Calculated properties

## gas-phase reaction Si3H8 → SiH3SiHSiH3 + H
r2SCAN-D4//PBE0-D3(BJ) results
remark: not checked against measurements
298 K enthalpy of reaction: 343.6 kJ mol⁻¹

## I abstraction from adsorbed cyclo[CH(SiI₂)CHCHCHCH] giving adsorbed cyclo[CH(SiI)CHCHCHCH] and adsorbed I on Ni-terminated δ-Ni₂Si(100) (b < a < c setting)
rev-vdW-DF2 results
transition-state Si–I bond length for the bond being broken: 3.39 angstrom
ν_imag of the transition state (magnitude, slab frozen): 21 cm-1
net charge on the adsorbate at the saddle point (Bader partitioning): -0.30 e
ZPE correction to the forward barrier: -0.01 eV

## interstitial Cl in amorphous In-Ga-Zn oxide (In:Ga:Zn = 1:1:2), at a site where it rests at charge -1 as a chloride ion, with Cl bonded to Zn at 2.29 Å, Zn at 2.46 Å, Fermi level at the conduction band minimum, against ½Cl2
DFT-r2SCAN results
remark: a learned potential made the glass; not checked against measurements; one site in one model
ΔEf (charge -1): -0.91 eV

## gaseous P(SH)3, name: tris(sulfanyl)phosphine
ωB97X-D3(BJ) results
Hirshfeld charge on P: 0.09 e
net Hirshfeld charge of each SH group: -0.03 e

## an As dangling bond (backed by one As, one Ga and one In) near the interface of Al2O3 on As-terminated In0.5Ga0.5As(001), 0.9 Å into the In0.5Ga0.5As from interface 1, the upper As-terminated (001) face of In0.5Ga0.5As against Al2O3
DFT-r2SCAN results
remark: one site in one model; one charge is only metastable; a lower electronic state wasn't relaxed; the carrier is trapped on other atoms nearby; the same calculation in HSE06 failed its lab check on Si and SiC
Et − Ev (+1/0), In₀.₅Ga₀.₅As: -0.44 eV

## a-In–Ga–Zn–O with cation ratio In:Ga:Zn = 2:3:1, O atom (bonded to 2 In, 1 Ga and 1 Zn; to 1 In, 1 Ga and 1 Zn without the defect; 3.67 Å from the defect) at an O vacancy (charge +2; the missing O was bonded to 1 In, 2 Ga and 1 Zn; nearest metals Ga at 1.9 Å, Ga at 2.2 Å, Zn at 2.3 Å, In at 2.7 Å and Ga at 3.0 Å)
DFT-r2SCAN results
remark: such values missed their lab check; a learned potential made the glass
¹⁷O NMR quadrupolar coupling parameter C_Q: 4.12 MHz
quadrupolar asymmetry: 0.10

## dissociation of gaseous Y(OH)₃ into Y(OH)₂ and OH
CCSD(T)//ωB97X-D3(BJ) results
remark: not checked against measurements
D_0: 5.35 eV

## BaRhIn₂ (Cmcm, no. 63), r2SCAN structure, axes a < c < b
LAK + Boltzmann transport with a constant mean free path results
remark: the same calculation in r2SCAN missed its lab check
apparent carrier concentration from the magnitude of the mean Hall coefficient at 295 K: 12.4 ×10²² cm⁻³
Hall mobility at 295 K divided by the mean free path in nm: 0.245 cm² V⁻¹ s⁻¹

## zinc-blende GeSi, W dopant on a Si site, ordered model, neutral, 2 unpaired electrons, 1e20 defects/cm³, 300 K, relaxation-time approximation
r2SCAN + T-matrix and Boltzmann transport results
remark: this method missed its lab check; leaves out scattering by the defect's spin or reorientation; the real, disordered material conducts heat much less well
frequency below which phonons carry 50% of the heat: 1.4 THz
phonon mean free path at 50% cumulative thermal conductivity: 290 nm

## underdense amorphous InGaZnO₄ of density 4.75 g/cm³, O atom (bonded to 2 Ga and 1 Zn at 1.80 to 2.06 Å), defect-free, quenched sample 3
LAK on r2SCAN geometries results
remark: such values missed their lab check; a learned potential made the glass; the sign means little, as η is near 1
¹⁷O NMR quadrupolar coupling parameter C_Q: -3.73 MHz

## polar orthorhombic (Pca21) ZrO2 with Y on 6.25% of the cation sites and compensating vacancies on 1.56% of the O sites, (001) film at 0% biaxial strain, one quasi-random Zr30Y2O63 cell, uniform polarization reversal with the polar and spacer layers swapping roles
r2SCAN+rVV10 results
remark: not checked against measurements
polarization switching barrier: 34.1 meV per formula unit
total energy change on polarization reversal with the dopant configuration frozen: 16.5 meV per formula unit
Ps = ΔP/2 along the c axis: 47.6 μC cm⁻²

## Ti (P6₃/mmc, no. 194), in tension along [0001], other stresses relaxed
DFT-r2SCAN results
remark: in r2SCAN the structure is unstable, or nearly so, even before it's strained
bond length d of the most stretched Ti–Ti pair at a tensile strain of 0%: 2.872 angstrom
bond length d of the most stretched Ti–Ti pair at a tensile strain of 1%: 2.888 angstrom
bond length d of the most stretched Ti–Ti pair at a tensile strain of 2.5%: 2.913 angstrom
bond length d of the most stretched Ti–Ti pair at a tensile strain of 5%: 2.955 angstrom
bond length d of the most stretched Ti–Ti pair at a tensile strain of 7.5%: 2.997 angstrom
bond length d of the most stretched Ti–Ti pair at a tensile strain of 10%: 3.040 angstrom

## non-crystalline HfO₂ with 6.7 surface OH groups per square nanometer, reaction [C4H9S]* + Hf(NEtMe)4 → NEtMe* + [C4H9S]Hf(NEtMe)3 (Hf(NEtMe)4 = tetrakis(ethylmethylamido)hafnium) at a full inhibitor layer of butanethiol (bound by BuSH + OH* → C4H9S* + H2O; 3.3 per nm²), less one molecule per cell,, 1.19 nm² cell
optB88-vdW//r2SCAN+rVV10 results
remark: not checked against measurements; one patch of a glass that a learned potential made; the separated products may be too high
energy of the separated products relative to the separated reactants: 1.42 eV

## wurtzite AlN (P63mc), C on N's site, charge +1, spin 1, about C1 symmetry, nucleus: Al with 3 N at 1.86 to 1.89 Å and 1 C at 1.97 Å, 1.97 Å from the atom with the most spin
r2SCAN on HSE06 geometries results
remark: the isotropic part lacks core polarization
²⁷Al isotropic hyperfine coupling constant: -24.1 MHz
²⁷Al dipolar hyperfine coupling b (A∥ = a_iso + 2b): 0.86 MHz

## uncovered (110) surface of SnO₂ in the rutile structure, reaction Sn(CF3COO)2* + CF3COOH(g) → Sn(CF3COO)3* + H* (on O) at a top Sn atom (originally bonded to 5 O), 1.29 nm² cell
r2SCAN+rVV10 results
remark: not checked against measurements; a state may be metastable; sensitive to the slab's thickness
energy of reaction for ligand uptake: -1.49 eV

## amorphous Si3N4 with 4.3 NH2 and 4.3 NH per nm², reaction N-H* + Ru(tmm)(CO)3 → N-Ru(CO)3(tmm·H)* (Ru(tmm)(CO)3 = tricarbonyl(trimethylenemethane)ruthenium) at a full inhibitor layer of acetic acid (bound by AcOH + NH2* → C2H3O2* + NH3; 4.3 per nm²), 1.16 nm² cell
rev-vdW-DF2//r2SCAN+rVV10 results
remark: not checked against measurements; its edge-sharing tetrahedra may be unusually reactive; one patch of a glass that a learned potential made; other bonds change too; the slab has a lower form
TS energy relative to separated reactants: 2.10 eV
transition-state energy relative to the adsorbed state: 2.66 eV
TS energy on the inhibited surface relative to that on the uninhibited surface, each at its best site: 1.72 eV
reaction energy with the products still adsorbed, referenced to the separated reactants: 1.15 eV

## solid Al2(tBu)4(N2H4)(N2H2), molecular crystal, space group C2/c, 2 formula units per primitive cell
r2SCAN-D4//rev-vdW-DF2 results
remark: the same calculation in rev-vdW-DF2 missed its lab check on differences between like compounds
vibrationless sublimation energy Δ_subE at 0 K: 184.2 kJ mol⁻¹
estimated sublimation enthalpy ΔH_sub at 298 K (static ΔE_sub − 2RT): 179.2 kJ mol⁻¹
van der Waals (D4) contribution to the static-lattice sublimation energy: 83.9 kJ mol⁻¹

## OH_ads → H_ads + O_ads on O-precovered Ru(0001), with 11.8 × 10^14 O atoms/cm² already on the surface, 1.02 nm² cell
r2SCAN+rVV10//rev-vdW-DF2 results
remark: the same calculation in rev-vdW-DF2 missed its lab check on clean surfaces' barriers; the layer rearranges into a higher form than its reference, and a lower one may exist
Ea from the adsorbed reactant: 1.52 eV
activation barrier for the back reaction starting from separately adsorbed products: 1.18 eV
ETS(covered) − ETS(clean), both relative to the gas phase: 1.13 eV

## tetragonal P42/nmc Hf₀.₅Zr₀.₅O₂ with Al substituting 6.25% of the cation sites and charge-compensating vacancies on 1.56% of the O sites, clamped to the polar phase's (001) plane at +1% biaxial strain, in its own lowest orientation, one quasi-random Hf15Zr15Al2O63 cell
r2SCAN+rVV10 results
remark: not checked against measurements; the tetragonal cell is distorted, and is tetragonal only on average
min(apc, bpc, cpc): 5.052 angstrom
intermediate pseudocubic lattice parameter: 5.069 angstrom
largest of the three pseudocubic cell lengths: 5.293 angstrom

## gas-phase dissociation InMe2(NiPr2) → InMe2 + NiPr2
B2GP-PLYP-D3(BJ)//ωB97X-D3(BJ) results
remark: not checked against measurements
D_0: 2.73 eV

## process CH₃C(O)OOH + Si(OH)₂(SiH₃)₂ → CH₃COOH + Si(OH)₂(SiH₃)(OSiH₃) in the aqueous phase, undissociated molecules at 1 mol/L in pure water, no explicit solvent
PBE0-D3(BJ)/SMD//B3LYP-D4 results
remark: checked against only a few measurements
reaction Gibbs energy ΔrG at 25 °C: -520.1 kJ mol⁻¹

## pristine bixbyite In₂O₃(111), etch step CH3Cl(g) → CH3 (on 1 O) + Cl (on 2 In) (CH3Cl breaking its C-Cl bond), 1.78 nm² cell
r2SCAN+rVV10 results
remark: not checked against measurements
pre-reaction adsorption energy (negative = favorable): -0.83 eV
product energy relative to the separated reactants: -1.98 eV

## cation-codoped polar orthorhombic HfO₂ containing Lu (3.12% of cation sites) and Ta (3.12% of cation sites), stress-free, one quasi-random Hf30LuTaO64 cell
HSE06 on r2SCAN+rVV10 geometries results
remark: not checked against measurements
theoretical VBM–CBM gap (counting any defect levels): 5.36 eV

## orthorhombic Hf0.5Zr0.5O2 between W(001) electrodes with 6.0 more O per nm², O atom (bonded to 2 W at 2.07 to 2.54 Å and 2 Zr at 2.09 to 2.18 Å; 1.7 Å into the orthorhombic Hf0.5Zr0.5O2 from the electrode's outer plane that the polarization points towards) in a stack
DFT-r2SCAN results
remark: one small model of the interface; the stack has a lower, rebuilt form
O Bader charge (ground state): -1.30 e
occupancy gain of the atom carrying the core hole (states within about ±1 eV of EF): -0.01

## first activated complex formed as H₃PO₄ splits the silicon–oxygen bond of SiF₃-OSi(OH)F₂ (a cluster mimicking SiO₂) in aqueous solution, 3 further explicit waters, etchant at 1 mol/L, associative path; at this point: Si-O forms and H transfer
B3LYP-D4/C-PCM results
remark: the vibrations don't confirm a saddle
distance between the central Si and the leaving O: 1.605 angstrom
interatomic distance r(Si-O) for the developing bond: 2.384 angstrom
angle between the forming bond and the leaving-group bond: 82 degrees

## tetragonal P42/nmc phase of HfO₂ with Y on 6.25% of the cation sublattice, 1.56% of O sites vacant for charge compensation and a further 1.56% vacant without compensation, stress-free, one quasi-random Hf30Y2O62 cell
r2SCAN+rVV10 results
remark: the tetragonal cell is distorted, and is tetragonal only on average
effective number of nearest neighbors of Y: 7.6
d_mean(Y), bond length: 2.317 angstrom
effective number of nearest neighbors of Hf: 6.5
d_mean(Hf), bond length: 2.130 angstrom
effective number of nearest neighbors of O: 3.4
d_mean(O), bond length: 2.140 angstrom

## diamond (C), Cl at an interstitial site, in the lowest form on its migration path
DFT-PBEsol results
remark: the same calculation in r2SCAN missed its lab check
min eig(Pij), elastic dipole tensor, q = -1, EF − E_VBM = 0 (positive for expansion): 16.8 eV
elastic dipole tensor, middle principal component, q = -1, EF at VBM, positive if the defect expands the lattice: 67.6 eV
largest principal value of the elastic dipole tensor in charge state -1 with the Fermi level at the VBM (positive for lattice expansion): 68.6 eV

## a-In–Ga–Zn–O with cation ratio In:Ga:Zn = 2:2:1, Ga atom (bonded to 4 O; 3.45 Å from the defect) at interstitial H (charge -1; as H on metal; nearest metals Zn at 1.6 Å, In at 2.0 Å, In at 3.3 Å, Ga at 3.4 Å and In at 3.6 Å)
DFT-r2SCAN results
remark: such values missed their lab check; a learned potential made the glass; usually not the lowest form at this charge; includes a lasting rearrangement of the glass; the sign means little, as η is near 1
⁷¹Ga quadrupole coupling constant (C_Q): -17.6 MHz
quadrupolar asymmetry: 0.92

## the gas-phase dissociative ionization e⁻ + ZrCpF → ZrCp⁺ + F + 2 e⁻
CCSD(T)//ωB97X-D3(BJ) results
remark: not checked against measurements
thermodynamic threshold energy at 0 K: 12.44 eV

## CHNH* on Si-terminated TiSi(210) (cell axes b < c < a)
RPBE//rev-vdW-DF2 results
remark: the same calculation in rev-vdW-DF2 missed its lab check
formation energy relative to CH₄(g), NH₃(g) and H₂(g): 1.94 eV

## reaction MoCp2Cl* → MoCp2* + Cl* on Mo(110)
harmonic transition-state theory on RPBE//rev-vdW-DF2 results
remark: the barrier may be far too high, as the path may not begin at the reactant's lowest pose
lg(k_fwd/s⁻¹) at 200 °C: 11.3
lg(k_fwd/s⁻¹) at 300 °C: 11.8
lg(k_fwd/s⁻¹) at 400 °C: 12.1
log₁₀(k_−1/s⁻¹), reverse step, per site with θ = 1 for each reacting adsorbate, T = 300 °C: 5.3

## bare, unpassivated (100) MgO, N atom (bonded to 2 C and Zr, and to Mg of the surface; one of 3 alike) of intact adsorbed Zr(NEtMe)4, coverage 0.71 per nm²
r2SCAN on r2SCAN+rVV10 geometries results
N Bader charge (ground state): -1.31 e
Bader charge on core-ionised N, counting the hole's positive charge: -1.22 e
screening electrons gained by the adsorbate with the core hole (Bader count, which overstates charge transfer): 0.14
spread of the N 1s initial-state shifts across like atoms (highest minus lowest): 0.21 eV